HSE06@PBE gives ordered Sn0.5Ge0.25Si0.25O2 in P2, no. 3 a calculated width of the largest electronic gap close to EF of 4.014 eV and a calculated gap between the highest occupied and lowest unoccupied levels of 4.014 eV.
rVV10 gives the Hf(Sb) defect (site 1 of 2) in GeBi2Sb2Te7 in P3m1, no. 156 (substitution level 1/6) (remark: doubtful: the moment doesn't fit the electron count, so bands are partly filled on this k-mesh) a calculated width of the largest electronic gap close to EF of 0.411 eV and a calculated gap between the highest occupied and lowest unoccupied levels of 0.000 eV.
HSE06@PBE predicts that a neutral S interstitial in Cd2Zn2SSe3 in Pm (32-atom cell) has a calculated width of the largest electronic gap close to EF of 1.875 eV and a calculated gap between the highest occupied and lowest unoccupied levels of 1.875 eV.
LDA predicts that Li6CaCl8 in Fm-3m, no. 225 has a calculated width of the largest electronic gap close to EF of 5.972 eV and a calculated gap between the highest occupied and lowest unoccupied levels of 5.972 eV.
LDA predicts that tetragonal lead titanium oxide in P4mm, no. 99 has a calculated width of the largest electronic gap close to EF of 1.854 eV and a calculated gap between the highest occupied and lowest unoccupied levels of 1.854 eV.
PBE+D3 gives Cd3SeTe2 in I-4m2 a calculated width of the largest electronic gap close to EF of 0.669 eV and a calculated gap between the highest occupied and lowest unoccupied levels of 0.669 eV.
HSE06@PBE gives BiSb3Se3Te3 in Pm, no. 6 a calculated width of the largest electronic gap close to EF of 0.377 eV and a calculated gap between the highest occupied and lowest unoccupied levels of 0.377 eV.
rev-vdW-DF2 predicts that Mg3ICl5 in P31m, no. 157 has a calculated width of the largest electronic gap close to EF of 4.548 eV and a calculated gap between the highest occupied and lowest unoccupied levels of 4.548 eV.